## Ti2WIn (space group P4/mmm), neutral indium monovacancy (V_In), pure-element reservoirs, 32-atom supercell
DFT-HSE06 results
remark: doubtful: it includes the strain energy of another functional's geometry
formation energy: 2.88 eV